- aluminium monosulfide (AlS) (space group R-3m): r2SCAN+D3(BJ) volume 22 A^3/atom
- CuHg2GaSe4 (space group I-42m): DFT (PBEsol) volume 25 A^3/atom
- FrTlI2 (space group R-3m): hybrid DFT (HSE06) volume 53 A^3/atom
- CsPN2 (space group Fd-3m): DFT (PBEsol) volume 14 A^3/atom